DFT results

| Formula | Symmetry | System | Method | Surface energy σ [J/m^2] |
|---|---|---|---|---|
| Al2 Ge2 Sr1 Zr1 (010) | Imm2 | thickness t = 8.5 Å | GGA-PBE | 0.75 |
| Ni1 Si1 (010) | Pmmn | thickness t = 13.1 Å | GGA-PBEsol | 1.93 |